Simulation summary

HfGe3 [Cmcm, #63] was studied in DFT (LDA), where its mass per unit volume equals 9.55 g cm⁻³ and its total DOS at the Fermi energy equals 0.26 per eV per atom.
CaHo3Ni4B16 [I4mm, #107] was studied in DFT (r2SCAN), where its mass per unit volume equals 6.56 g cm⁻³, its energy above the convex hull of competing phases equals -6 meV atom⁻¹ and its total DOS at the Fermi energy equals 0.18 per eV per atom.
ZrAuIn [F-43m, #216] was studied in DFT (r2SCAN), where its mass per unit volume equals 9.89 g cm⁻³, its energy above the convex hull of competing phases equals -76 meV atom⁻¹ and its cohesive energy equals 4.45 eV/atom.
Within r2SCAN+rVV10, GeS2 [Ibam] is found to have a mass per unit volume of 2.94 g cm⁻³, an energy above the convex hull of competing phases of 39 meV atom⁻¹ and a cohesive energy of 3.77 eV/atom. When GeS2 (orthorhombic, Fdd2) is measured, the density is 2.94 g/cm³ (single crystal). When GeS2 (phase not stated) is measured, the cohesive energy is 3.63 eV per atom (heats of formation).
barium metaniobate (BaNb2O6) [Pbcn, #60] was studied in r2SCAN+rVV10, where its mass per unit volume equals 5.35 g cm⁻³, its energy above the convex hull of competing phases equals 41 meV atom⁻¹ and its cohesive energy equals 6.78 eV/atom. In the lab, BaNb2O6 (orthorhombic) shows a density of 5.44 g/cm³ (298 K).
Within r2SCAN+rVV10, NaGeCl3 [R3c, #161] is found to have a mass per unit volume of 2.62 g cm⁻³, an energy above the convex hull of competing phases of 31 meV atom⁻¹ and a cohesive energy of 3.23 eV/atom.
Tm2AlGe2 [P4/mbm] was studied in DFT (r2SCAN), where its mass per unit volume equals 8.44 g cm⁻³, its energy above the convex hull of competing phases equals 20 meV atom⁻¹ and its total DOS at the Fermi energy equals 0.31 per eV per atom.
Within DFT (r2SCAN), ZrZnGa [Cmmm, #65] is found to have a mass per unit volume of 7.22 g cm⁻³, an energy above the convex hull of competing phases of 74 meV atom⁻¹, a cohesive energy of 3.82 eV/atom and a total DOS at the Fermi energy of 0.36 per eV per atom.
Within DFT-PBEsol, Mg2PdZn [Fm-3m, #225] is found to have a mass per unit volume of 5.66 g cm⁻³ and a total DOS at the Fermi energy of 0.30 per eV per atom.
K5CuAs2 [P63/mmc] was studied in r2SCAN+rVV10, where its mass per unit volume equals 2.60 g cm⁻³, its energy above the convex hull of competing phases equals -3 meV atom⁻¹ and its cohesive energy equals 2.32 eV/atom.
BaCuIn6 [P4/mmm, #123] was studied in DFT (r2SCAN), where its mass per unit volume equals 6.98 g cm⁻³, its energy above the convex hull of competing phases equals 26 meV atom⁻¹, its cohesive energy equals 2.86 eV/atom and its total DOS at the Fermi energy equals 0.24 per eV per atom.
Within r2SCAN+rVV10, TiTa2W [F-43m, #216] is found to have a mass per unit volume of 14.60 g cm⁻³, an energy above the convex hull of competing phases of 106 meV atom⁻¹, a cohesive energy of 7.45 eV/atom and a total DOS at the Fermi energy of 1.40 per eV per atom.
InSnSeCl [Pmn2_1, #31] was studied in rev-vdW-DF2, where its mass per unit volume equals 5.18 g cm⁻³.
Within DFT (r2SCAN), MgZr3Fe8 [P-4m2, #115] is found to have a mass per unit volume of 7.07 g cm⁻³, an energy above the convex hull of competing phases of 24 meV atom⁻¹, a cohesive energy of 4.81 eV/atom and a total DOS at the Fermi energy of 0.42 per eV per atom.
CsZnPS4 [P2_1, #4] was studied in r2SCAN+rVV10, where its mass per unit volume equals 3.28 g cm⁻³, its energy above the convex hull of competing phases equals 48 meV atom⁻¹ and its cohesive energy equals 3.45 eV/atom.
Within DFT (r2SCAN), La2CoNiGa [Imm2] is found to have a mass per unit volume of 7.42 g cm⁻³, a cohesive energy of 4.32 eV/atom and a total DOS at the Fermi energy of 0.698 per eV per atom.
Within r2SCAN+rVV10, cubic perovskite TlMnCl3 [Pm-3m] is found to have a mass per unit volume of 4.96 g cm⁻³, an energy above the convex hull of competing phases of 7 meV atom⁻¹ and a cohesive energy of 3.47 eV/atom. As measured, TlMnCl3 (phase not stated) has a density of 4.76 g/cm³ (immersion in toluene).
PbSn(BF4)F3 [Cc, #9] was studied in DFT (r2SCAN), where its mass per unit volume equals 4.89 g cm⁻³ and its cohesive energy equals 4.60 eV/atom.
Ti3AuN [Pm-3m, #221] was studied in DFT-PBEsol, where its mass per unit volume equals 8.62 g cm⁻³ and its total DOS at the Fermi energy equals 1.16 per eV per atom.
iodine monochloride (ICl) [P2_1/c, #14] was studied in r2SCAN+D4, where its mass per unit volume equals 3.86 g cm⁻³ and its energy above the convex hull of competing phases equals -15 meV atom⁻¹. Measurements on ICl (P21/c) find a density of 3.66 g/cm³ (β, 273 K).
zinc-blende lithium fluoride was studied in DFT (r2SCAN), where its mass per unit volume equals 2.18 g cm⁻³ and its cohesive energy equals 4.36 eV/atom. In experiments on LiF (Fm-3m), the cohesive energy is 4.35 eV per atom (single crystal). In experiments on LiF (phase not stated), the density is 2.64 g/cm³ (single crystal, 4 K).
BeB2 [Cmcm] was studied in DFT (r2SCAN), where its mass per unit volume equals 2.21 g cm⁻³, its energy above the convex hull of competing phases equals -41 meV atom⁻¹, its cohesive energy equals 5.50 eV/atom and its total DOS at the Fermi energy equals 0.08 per eV per atom. As measured, BeB2 (phase not stated) has a density of 2.42 g/cm³ (theoretical density).
A15 Ti3Sb was studied in DFT (r2SCAN), where its mass per unit volume equals 6.17 g cm⁻³, its energy above the convex hull of competing phases equals -35 meV atom⁻¹, its cohesive energy equals 4.59 eV/atom and its total DOS at the Fermi energy equals 0.64 per eV per atom.
Within r2SCAN+rVV10, La3Th2 [R-3m, #166] is found to have a mass per unit volume of 8.73 g cm⁻³, an energy above the convex hull of competing phases of 27 meV atom⁻¹, a cohesive energy of 5.05 eV/atom and a total DOS at the Fermi energy of 1.49 per eV per atom.